DFT-HSE06 gives Mn4YSi2(110) surface (Cmmm) (14.7 Å film) a work function of 5.0 eV.

DFT-r2SCAN predicts that the (100) surface of Pd4Au2Cu5 (C2/m) (19.2 Å film) has a work function of 4.7 eV.